Calculated properties

r2SCAN run on ferroelectric orthorhombic HfO₂, Y-H pair (Y_Hf–Hᵢ), charge +1, C1 symmetry, local vibrational mode: the highest of 2, mainly a stretch of O-H finished: v = 0 → 1 transition wavenumber in this mode's one-dimensional anharmonic potential = 3426 cm^-1, anharmonic v = 0 → 2 transition wavenumber = 6664 cm^-1, anharmonically corrected fundamental band position after H-to-D exchange = 2527 cm^-1, anharmonicity-corrected H/D isotopic wavenumber ratio = 1.356, relative frequency shift due to anharmonicity Δν_anh/ν_harm = -5.0 %